Simulation summary

## Al on Si's site with added H near the interface of nitrided SiO2 on the polar faces of 4H-SiC, 3.1 Å into the 4H-SiC from interface 1, the Si face, (0001), of 4H-SiC against nitrided SiO2
DFT (r2SCAN) results
remark: one site in one model; this method missed its lab check
C–H interatomic distance, q = 0: 1.110 Å
harmonic C-H stretch frequency at charge 0: 2899 cm^-1
anharmonically corrected C-H stretching frequency, q = 0: 2776 cm^-1
harmonic ω(C-D) at charge state 0: 2129 cm^-1
anharmonic stretch wavenumber of the C-D bond, charge 0: 2062 cm^-1